Calculations on ruthenium monosilicide (Pnma) with MS-B86bl yield an electronic DOS in a window of about ±0.4 eV centered on the Fermi energy of 0.625 states/eV per atom.
Calculations on the zinc indium tin antimonide ZnIn2SnSb4 (I-42m) with LDA yield a compression modulus of 48 GPa.
With PET-OMat-S (machine-learned potential), we obtain for LiRh2Ga intermetallic (Fm-3m) a wavenumber of the lowest-lying optical phonon at the Brillouin zone centre (negative if imaginary) of 156.2 cm^-1.
Calculations on BaCaTiSnO6 (F-43m) with mBEEF yield a volume per atom of 13 Å³ per atom.
With HSEsol, we obtain for YPd2Al (R-3m) an electronic DOS in a window of about ±0.2 eV centered on the Fermi energy of 0.452 states/eV per atom and an average band velocity magnitude at EF of 6.880 10⁵ m/s.
Calculations on VCu (Cmmm) with r²SCAN yield a volume per atom of 12 Å³ per atom.
Calculations on Sc3BC3 (P4/mmm) with GGA-PBEsol yield a calculated VBM–CBM gap of 0.0 eV.
Calculations on the ruthenium silver oxide RuAgO4 (I-4) with N12-SX yield a net magnetic moment μ of 0.2 μ_B/atom.